DFT results

When a nitrogen-on-oxygen substitution in cuprite (copper(I) oxide) (substituted fraction x = 1/8) is calculated with r²SCAN, the substitution energy is 2.62 eV.
When a (0 1 0)-oriented surface of Cu2Al5 (space group P-1) (film thickness 17.0 Å) is calculated with WC (remark: doubtful: it includes the strain energy of another functional's geometry), the surface energy is 1.14 J/m2.
We ran GGA-PBE on a (1 0 0)-oriented surface of lithium iron arsenide (LiFeAs) (space group P4/nmm) (film thickness 3.8 Å) and found that its surface energy is 1.03 J/m2.
We ran GGA-PBE on an antimony-on-tin substitution in Ba2TiSnO6 (space group Fm-3m) (substituted fraction x = 1/4) (remark: doubtful) and found that its net spin moment of the cell is 0.406 μB and its largest spin moment on one atom is 0.102 μB.